Simulation summary

| crystal | space group | system | theory | cell volume per atom [Å3/atom] |
|---|---|---|---|---|
| ordered Sn0.25Ge0.5Si0.25O2 | No. 10 | under biaxial strain of +1% in the (001) plane | PBEsol | 9.8 |
| MnFe2 | Fmmm | - | MEAM (force field) | 11.9 |